Computed values

- a-InGaZnO₄ (cooling rate 270 K/ps), Zn atom (with a share of the trapped electrons; neighbours O at 1.96, 2.03 and 2.26 Å; nearest metal Zn at 2.76 Å; 1.49 Å from the defect) at an O vacancy (charge 0; the missing O was bonded to 2 In and 2 Zn; nearest metals Zn at 1.5 Å, Zn at 1.9 Å, In at 1.9 Å, In at 2.4 Å and Ga at 3.5 Å): r2SCAN (remark: such values missed their lab check; a learned potential made the glass; the sign means little, as η is near 1) C_Q(⁶⁷Zn) -16.2 MHz, EFG tensor asymmetry 0.97